Crystal, Symmetry, Theory, Calculated band gap [eV]
Pt4Ni5, I4/mmm, HSE06 hybrid DFT, 0.0